Calculated properties

crystal	space group	system	functional	result
SrRuIrS6	No. 149	-	PBEsol	density of states within about 0.2 eV of the Fermi level 0.542 states/eV per atom
TaW3Mo3Al	No. 146	with the lattice vectors of TaNb3Mo3Al	vdW-DF2	density of states within about 0.2 eV of the Fermi level 0.893 states/eV per atom
PtCuGa	No. 194	-	PBEsol	density of states within about 0.2 eV of the Fermi level 0.292 states/eV per atom
Ga2Al2N3As	P3m1	+1% biaxial strain in the (0001) plane	rMS-RPBEl	density of states within about 0.2 eV of the Fermi level 0.129 states/eV per atom; energy relative to the unstrained cell 2.302 meV/atom; mean in-plane stress, positive in tension 2.551 GPa
niobium monoselenide	No. 194	with the lattice vectors of NbS	rMS-RPBEl	density of states within about 0.2 eV of the Fermi level 0.596 states/eV per atom; mean Fermi velocity 5.691 10⁵ m/s
Rh4Ni	I4/m	at 5 GPa	r2SCAN	density of states within about 0.2 eV of the Fermi level 1.417 states/eV per atom
A15 Nb3In	-	(110) plane strained biaxially by +1%	HSE06	density of states within about 0.2 eV of the Fermi level 1.167 states/eV per atom; energy relative to the unstrained cell -1.401 meV/atom; mean in-plane stress, positive in tension 0.051 GPa
CuScSn	P63mc	on the lattice of CuTiSn	r2SCAN-L	density of states within about 0.2 eV of the Fermi level 0.478 states/eV per atom
TiTa2C2	No. 71	-	BEEF-vdW	density of states within about 0.2 eV of the Fermi level 0.522 states/eV per atom
FeNbF6	No. 225	(001) plane strained biaxially by -0.5%	MVS	density of states within about 0.2 eV of the Fermi level 0.600 states/eV per atom; spin polarisation near the Fermi level -100 %; largest spin moment on one atom 3.807 μB
Ti3Au	P4/mmm	-	MS-PBEl	density of states within about 0.2 eV of the Fermi level 1.032 states/eV per atom; mean Fermi velocity 1.985 10⁵ m/s
SrMg3Cu2	P6/mmm	-	OFR2	density of states within about 0.2 eV of the Fermi level 0.557 states/eV per atom